Within LAK, orthorhombic SrLiP (Pnma, no. 62) is found to have a volume of 21.9 Å³/atom.
Within HSE06, tetragonal Ga4Na (I4/mmm, no. 139) is found to have a formation energy of -0.15 eV/atom.